Simulation summary

Compound, Space group, Case, Functional, Remark, Surface energy γ [J m⁻²]
double perovskite Ba2YOsO6, -, "(110) slab, film thickness 11.8 Å", GGA-PBEsol, not the ground state; doubtful, 1.34
ordered In0.2Ga0.8P0.2Sb0.8, R3m, "(11-20) slab, film thickness 4.3 Å", BLYP, doubtful: it includes the strain energy of another functional's geometry, 0.18